crystal	system	theory	remark	result
aluminum nitride	germanium-vacancy pair (Ge_Al–Vac_N), total magnetic moment 0 μB for q = 0 and 1 μB for q = -1, metastable configuration at q = 0	DD-r2SCAN	one charge is never the lowest (negative U); such values missed their lab check	vertical emission energy for radiative electron capture at charge state 0 0.62 eV; E_opt (vertical), electron photoionization to the conduction band from charge -1 2.26 eV; vertical emission energy for recombination of a valence band hole with the defect in charge state -1 4.39 eV; vertical excitation energy from the VBM to the defect level, initial charge state 0 6.03 eV
baddeleyite-type hafnia	silicon-vacancy pair (Si_Hf–Vac_O), 3-fold Hf-coordinated O site, mean distance 2.08 Å, total magnetic moment 0 μB for q = -2 and 1 μB for q = -3, metastable configuration for q = -3	HISS	a lower electronic state was found; it has rearranged away from the named sites; one charge is never the lowest (negative U); the host also self-traps holes; such values missed their lab check	vertical emission energy for recombination of a valence band hole with the defect in charge state -3 5.00 eV